When F_i diffusion in hexagonal zirconium boride (space group P6/mmm) (highest-D direction, (001) in-plane, exposed to HF and H2 each at 1 bar, Henrian behavior and no compound precipitation assumed) is calculated with r²SCAN+rVV10 + harmonic transition-state theory on rescaled r²SCAN geometries and vibrations (remark: not checked against measurements), the log₁₀ of the permeability Φ (atoms m⁻¹ s⁻¹) at 100 °C is -72.7, the log₁₀ of the permeability Φ (atoms m⁻¹ s⁻¹) at 400 °C is -32.6 and the log₁₀ of the permeability Φ (atoms m⁻¹ s⁻¹) at 800 °C is -13.9.